Formula & Space group & Theory & Result \\
\hline
V5Mo3 & P4/mmm, #123 & HSE06 & density of electronic states g(E) within roughly 0.2 eV on either side of the Fermi level 0.877 states/eV per atom \\
Ni2Sn3 & P6_3/mmc, #194 & PBEsol+DMFT & largest persistent d-electron local moment in the paramagnet 0.038 μ_B; largest instantaneous d-shell magnetic moment 0.956 μ_B \\